Simulation summary

- cubic NbZn2 (Fd-3m, cubic): PBEsol G_Hill 96.12 GPa, Young's modulus E in the Hill approximation 240.3 GPa, elastic modulus C11 296.1 GPa, elastic modulus C12 92.40 GPa, elastic modulus C44 92.48 GPa, VRH Poisson's ratio 0.250
- trigonal Mg2HgPAs (P3m1, trigonal): PET-OMAD-S (machine-learned potential) G_Hill 22.12 GPa, Young's modulus E in the Hill approximation 59.09 GPa, elastic modulus C11 95.85 GPa, elastic modulus C12 57.91 GPa, elastic modulus C13 35.84 GPa, elastic modulus C33 92.83 GPa
- RuPdPt2Ge4 (Pm): SevenNet-0 (machine-learned potential) G_Hill 26.12 GPa, Young's modulus E in the Hill approximation 73.22 GPa, VRH Poisson's ratio 0.401, polycrystalline longitudinal sound velocity 3.772 km s⁻¹, v_t (polycrystal) 1.531 km s⁻¹, elastic-constant Debye temperature T_D 202.5 K
- rhombohedral InScO3 (R32, rhombohedral): MACE-MPA-0 (machine-learned potential) G_Hill 68.54 GPa, Young's modulus E in the Hill approximation 179.9 GPa, elastic modulus C11 270.1 GPa, elastic modulus C12 133.6 GPa, elastic modulus C13 104.8 GPa, elastic modulus C33 226.3 GPa
- tetragonal GeSnSSe (P4/mmm, tetragonal): MACE-MPA-0 (machine-learned potential) G_Hill 25.71 GPa, Young's modulus E in the Hill approximation 67.36 GPa, elastic modulus C11 90.34 GPa, elastic modulus C12 65.47 GPa, elastic modulus C13 18.46 GPa, elastic modulus C33 146.3 GPa
- orthorhombic LuTaO4 (Cmmm, orthorhombic): SevenNet-0 (machine-learned potential) G_Hill 79.23 GPa, Young's modulus E in the Hill approximation 206.8 GPa, VRH Poisson's ratio 0.305, polycrystalline longitudinal sound velocity 5.622 km s⁻¹, v_t (polycrystal) 2.979 km s⁻¹, elastic-constant Debye temperature T_D 421.4 K
- orthorhombic TiMn5Sn2 (Amm2, orthorhombic): PET-OMat-S (machine-learned potential) G_Hill 48.81 GPa, Young's modulus E in the Hill approximation 117.2 GPa
- BiSbSTe2 (R3m): PET-OMat-S+D3(BJ) (machine-learned potential) G_Hill 20.74 GPa, Young's modulus E in the Hill approximation 52.75 GPa, elastic modulus C11 76.40 GPa, elastic modulus C12 23.97 GPa, elastic modulus C13 27.10 GPa, elastic modulus C33 46.37 GPa